pre-reactive complex for the protonolysis reaction W(NH2)2Br3 + NH3 → W(NH2)3Br2 + HBr in the gas phase, spin multiplicity 2 by ωB97X-D3(BJ) → W-Br internuclear distance for the bond broken in going from reactants to products 2.50 Å, Mayer bond index of the W-Br bond that the reaction cleaves 0.92, H-N internuclear distance for the bond broken in going from reactants to products 1.02 Å, Mayer bond index of the H-N bond that the reaction cleaves 0.96, W-N bond distance (bond that forms during the reaction) 2.28 Å, Mayer bond index of the W-N bond that the reaction creates 0.47
the transition state of the gas-phase silylation WBr5 + SiH2Cl2 → W(SiHCl2)Br4 + HBr, doublet path by ωB97X-D3(BJ) → distance between the W and Br atoms of the bond being broken 2.90 Å, Mayer bond index of the breaking W···Br bond 0.42, distance between the H and Si atoms of the bond being broken 2.02 Å, Mayer bond index of the breaking H···Si bond 0.11, length of the developing tungsten–silicon bond 2.67 Å, Mayer bond index for the forming W-Si bond 0.79